DFT results

LDA run on delta3-MoN, -2% biaxial strain in the (0001) plane finished: out-of-plane strain normal to (0001) = 1.292 %
PBE+D3(BJ) run on InGaSeTe [P-6m2], +1% biaxial strain in the (0001) plane finished: out-of-plane strain normal to (0001) = -0.649 %
PBEsol run on W4MoN5 [P-6m2], -2% biaxial strain in the (0001) plane finished: out-of-plane strain normal to (0001) = 1.325 %
PBEsol run on wurtzite MnN, -1% biaxial strain in the (0001) plane finished: out-of-plane strain normal to (0001) = 1.099 %
PBE run on LiOsO3 [R-3c], -1.5% biaxial strain in the (0001) plane finished: out-of-plane strain normal to (0001) = 1.822 %
rev-vdW-DF2 run on 2H-WSe2 [P63/mmc], +0.75% biaxial strain in the (0001) plane finished: out-of-plane strain normal to (0001) = -0.344 %
PBE run on VMoN2 [P63/mmc], -1.6% biaxial strain in the (0001) plane finished: out-of-plane strain normal to (0001) = 0.664 %
PBE+D3(BJ) run on In2Ga2Se3Te [P3m1], +1% biaxial strain in the (0001) plane finished: out-of-plane strain normal to (0001) = -0.682 %
rev-vdW-DF2 run on FeNbSe4 [P-6m2], -1.2% biaxial strain in the (0001) plane finished: out-of-plane strain normal to (0001) = 0.655 %
PBE run on Al4As3Sb [R3m], +2% biaxial strain in the (0001) plane finished: out-of-plane strain normal to (0001) = -0.948 %
PBEsol run on Al6P5As [P3m1], +2% biaxial strain in the (0001) plane finished: out-of-plane strain normal to (0001) = -1.073 %
PBE run on TaNbMn2Ru4 [R-3m], -2% biaxial strain in the (0001) plane finished: out-of-plane strain normal to (0001) = 1.639 %
PBE+D3(BJ) run on AuBSe2 [P3m1], -1.5% biaxial strain in the (0001) plane finished: out-of-plane strain normal to (0001) = 0.444 %
r²SCAN run on GaAlAs2 [P3m1], +2.4% biaxial strain in the (0001) plane finished: out-of-plane strain normal to (0001) = -0.871 %
PBEsol run on Sr3Hf2SnO9 [P-3m1], +0.8% biaxial strain in the (0001) plane finished: out-of-plane strain normal to (0001) = -0.638 %
LDA run on ScAlO3 [R3c], +0.8% biaxial strain in the (0001) plane finished: out-of-plane strain normal to (0001) = -0.655 %
PBE run on Ga3AlO6 [R3], -3% biaxial strain in the (0001) plane finished: out-of-plane strain normal to (0001) = 2.029 %
PBEsol run on ZnMn3O7 [R-3], -1% biaxial strain in the (0001) plane finished: out-of-plane strain normal to (0001) = 1.108 %
PBE run on 8H-SiC [P63mc], -0.75% biaxial strain in the (0001) plane finished: out-of-plane strain normal to (0001) = 0.155 %
PBE run on InGa3AlSb5 [R3m], -2% biaxial strain in the (0001) plane finished: out-of-plane strain normal to (0001) = 1.019 %
PBEsol run on LaNi3 [R-3m], -0.5% biaxial strain in the (0001) plane finished: out-of-plane strain normal to (0001) = 0.447 %
rev-vdW-DF2 run on GeBiSb3Te7 [P3m1], +1% biaxial strain in the (0001) plane finished: out-of-plane strain normal to (0001) = -1.085 %
r2SCAN+D3(BJ) run on InGaSe2 [P3m1], -0.75% biaxial strain in the (0001) plane finished: out-of-plane strain normal to (0001) = 0.505 %
PBEsol run on In2Ga3As5 [R3m], +2% biaxial strain in the (0001) plane finished: out-of-plane strain normal to (0001) = -1.050 %
PBEsol run on ScBi2FeO6 [R3], +1% biaxial strain in the (0001) plane finished: out-of-plane strain normal to (0001) = -0.848 %
PBE run on NaInS2 [R-3m], +1.2% biaxial strain in the (0001) plane finished: out-of-plane strain normal to (0001) = -0.774 %
PBEsol run on TiNbV2N4 [P3m1], -3% biaxial strain in the (0001) plane finished: out-of-plane strain normal to (0001) = 1.269 %
PBE run on ZrSiC2 [R3m], +3% biaxial strain in the (0001) plane finished: out-of-plane strain normal to (0001) = -1.593 %
PBEsol run on CoNiSe2 [P-3m1], +2% biaxial strain in the (0001) plane finished: out-of-plane strain normal to (0001) = -1.761 %
PBEsol run on SrMgSe2 [R-3m], +1.5% biaxial strain in the (0001) plane finished: out-of-plane strain normal to (0001) = -1.142 %
PBEsol run on Ti4InAlC2 [P-6m2], -3% biaxial strain in the (0001) plane finished: out-of-plane strain normal to (0001) = 1.434 %
r2SCAN+D3(BJ) run on TiSn2S3Se3 [P3m1], -2.4% biaxial strain in the (0001) plane finished: out-of-plane strain normal to (0001) = 1.646 %